DFT results

monoclinic cesium copper gold arsenide Cs4CuAuAs2 (C2/m) by WC (remark: doubtful: it includes the strain energy of another functional's geometry) => formation energy -0.4 eV per atom
monoclinic Ti5Te6Se2 (C2/m) by MACE-MPA-0 (machine-learned potential) => formation energy -0.9 eV per atom
tetragonal K3O4F (I4/mmm) by GGA-PBEsol => formation energy -1.3 eV per atom
hexagonal manganese chromium boride MnCrB4 (P6/mmm) by optB86b-vdW (remark: doubtful: it includes the strain energy of another functional's geometry) => formation energy -0.3 eV per atom
monoclinic intermetallic Ag2AuIn4 (C2/m) by HSE (remark: doubtful: it includes the strain energy of another functional's geometry) => formation energy -0.1 eV per atom
FrCrF6 (R-3m), spins ferromagnetic by r²SCAN => formation energy -2.6 eV per atom
TaTiIr10 (Pmmm) by SevenNet-0 (machine-learned potential) => formation energy -0.5 eV per atom
HgIn4As4S (R3m) by MACE-MPA-0+D3(BJ) (machine-learned potential) => formation energy -0.2 eV per atom
tetragonal intermetallic MnNi2Al3 (P4/mmm) by TM (remark: doubtful: it includes the strain energy of another functional's geometry) => formation energy -0.5 eV per atom
tetragonal intermetallic VAg6In (P4/mmm) by HSE (remark: not the ground state) => formation energy 0.0 eV per atom
tetragonal chromium disilicide (P4/mmm) by r²SCAN (remark: not the ground state) => formation energy -0.1 eV per atom; vs expt.: CrSi2 (P6222): formation enthalpy = -23.1 kcal/mol (298 K)
cubic Ba2BiAsO6 (Fm-3m) by DFT-LDA => formation energy -2.3 eV per atom